monoclinic ZrO₂, Ti_{Zr}, charge -1, spin 1/2, about C1 symmetry, nucleus: Zr with 7 O at 2.08 to 2.27 Å, 3.45 Å from the atom with the most spin by PBEsol on HSE06 geometries (remark: not checked against measurements) → quadrupole coupling eQVzz/h of ⁹¹Zr -18.7 MHz
ZrHfO₄ (No. 7), La_{Hf}–Sc_{Hf} pair, polar orthorhombic phase, Hf and Zr in alternate (001) planes, charge -1, spin 1/2, about C1 symmetry, nucleus: Zr with 7 O at 2.02 to 2.29 Å, 2.09 Å from the atom with the most spin by DD-PBE0 on HSE06 geometries (remark: this charge is never the stable one) → quadrupole coupling eQVzz/h of ⁹¹Zr -14.0 MHz, net spin on the atom (in its Voronoi cell) -0.013 electrons